Crystal & Symmetry & System & Method & Remark & Result \\
\hline
amorphous In-Ga oxide (In:Ga = 3:1) & - & O atom (neighbours Ga at 1.86 Å (which has 5 O), Ga at 1.92 Å (5 O), In at 2.24 Å (5 O)), defect-free, quenched sample 6, 1 eV broadening, energy scale calibrated to ZnO's measured peak & LAK with a full core hole on r2SCAN geometries & not checked against measurements; a learned potential made the glass & O K-edge absorption cross section at the 1st of 3 peaks 1.07 Mb; cross section at the 2nd of 3 maxima in the O K-edge NEXAFS 0.58 Mb; O K-edge XANES peak cross-section (peak 3 of 3) 0.57 Mb \\
hydroxylated α-Al2O3(0001) surface with 15.3 bridging OH groups per nm² & - & band of the bend of OH bonded to two Al and Hf (the higher in wavenumber of 2 such; 2 modes per cell) at the reacting site after the step O-H* + HfBr4 → O-HfBr3* + HBr, in-plane cell area of 1.4 nm² & r2SCAN+rVV10 & such values missed their lab check in r2SCAN+rVV10; the product may have lower forms & harmonic freq. (intensity-weighted avg.) 1110 cm⁻¹; ν̃_harm with H replaced by ²H 827 cm⁻¹ \\
hafnium zirconate & P21 & rhenium substitutional on hafnium, alloy with an ordered atomic arrangement & DD-RSH-CAM & - & E_ZPL (electron capture, initial charge +1) 3.40 eV; lattice relaxation energy for electron capture by the +1 charge state 1.75 eV; mean phonon energy ħω for electron capture at q = +1 62 meV; lower limit of the Huang-Rhys parameter for electron capture at q = +1 28.1; classical ΔE_b for nonradiative electron capture at charge +1 0.39 eV; peak photon energy emitted if electron capture by the +1 charge state is radiative 1.65 eV \\
HCl adsorbed on Ru/Si-terminated CsCl-type RuSi(110) precovered with 6.2 P per nm² & - & 0.97 nm² cell & optB88-vdW//rev-vdW-DF2 & the same calculation in rev-vdW-DF2 missed its lab check on clean surfaces & adsorbate binding energy (negative = attractive) -0.31 eV \\
zinc blende ZnO with Ca on 41.7% of the cation sites & - & stress-free, one quasi-random Zn28Ca20O48 cell & r2SCAN+rVV10 & not checked against measurements & total energy difference with respect to the wurtzite phase 51.0 meV per formula unit \\
SiH2I2* → SiHI2* + H* over Si-terminated tetragonal MoSi2(112) in the presence of 4.0 PF3 per nm² & - & in-plane cell area 1.24 nm² & optB88-vdW//rev-vdW-DF2 & the same calculation in rev-vdW-DF2 missed its lab check on clean surfaces' barriers; the layer has a lower arrangement that the search missed; the surface itself rearranges; the layer rearranges into a lower form than its reference; the search may have missed a lower arrangement of the layer; the clean surface was searched harder than the layer; only an estimate, as no saddle converged & transition-state energy relative to that on the clean surface, both referenced to the gas phase 0.97 eV \\
indium gallium oxide (amorphous, 2 In per 1 Ga) & - & In atom (bonded to 6 O; 2.07 Å from the defect) at an O vacancy (charge +2; the missing O was bonded to 2 In and 1 Ga; nearest metals In at 2.0 Å, In at 2.1 Å, Ga at 2.4 Å, In at 2.9 Å and Ga at 3.4 Å) & LAK on r2SCAN geometries & such values missed their lab check, which had only other elements; a learned potential made the glass; includes a lasting rearrangement of the glass & ¹¹⁵In quadrupolar coupling constant C_Q 173 MHz \\
aqueous [Zr(C3H2O4)2(OH)(H2O)2]⁻ & - & pentagonal bipyramidal, singlet, ligand bound by 4 carboxyl O; ligand, in any protonation state: malonate & B3LYP-D4/C-PCM with no outer waters & - & max. harmonic vib. freq. 3857 cm⁻¹ \\
a regular C-C bond with added H near the interface of SiO2 on the polar faces of 4H-SiC (model 4) & - & 1.1 Å into the 4H-SiC from interface 1, the Si face, (0001), of 4H-SiC against SiO2 & HSE06 hybrid DFT & one site in one model; the passivant doesn't stay bonded at the defect; not checked against measurements & E_b(H) (free-atom reference, E_F = E_V of 4H-SiC, positive if bound) 3.12 eV \\
indium zinc oxide (amorphous, 1 In per 2 Zn) & - & In atom (bonded to 6 O at 2.13 to 2.26 Å), pristine, quenched model 3 & r2SCAN meta-GGA & such values missed their lab check, which had only other elements; a learned potential made the glass & ¹¹⁵In quadrupolar coupling constant C_Q -116 MHz; quadrupolar asymmetry 0.23 \\
GaSb (F-43m) with Be replacing 1.56% of the Ga atoms (2.7×10²⁰ cm⁻³) & - & periodically arranged neutral dopants, cell fixed to the undoped r2SCAN+rVV10 one & r2SCAN meta-GGA & not checked against measurements & spin–orbit coupling (SOC) contribution to the depth of E_F below the valence band top for the pure host with rigid bands at the same hole density 0.139 eV \\
the aqueous oxidation of the Ge-H bond of GeH2(GeH3)-H (a cluster model of germanium) by H2O2 with NH3 & - & 3 further explicit waters, etchant at 1 mol/L, its parts already together, one-step oxidation & r2SCAN-D4/SMD//B3LYP-D4 & this method missed its lab check & relative Gibbs energy of the pre-reactive complex (25 °C, separated reactants as zero) 27.9 kJ mol⁻¹; ΔG_TS relative to separated reactants, Ge-O formation, H-O formation, Ge-H scission, O-O scission and H transfer, 25 °C 96.2 kJ mol⁻¹; G_rel of the product complex (25 °C, reference: infinitely separated reactants) -326.0 kJ mol⁻¹ \\